{"formula": "Zn₅Hf", "sg": "F-43m", "case": "NM calculation", "xc": "DFT (r2SCAN)", "calculated band gap [eV]": 0.0}
{"formula": "Au₄S", "sg": "Pm", "case": "NM calculation", "xc": "r²SCAN+rVV10", "calculated band gap [eV]": 0.0}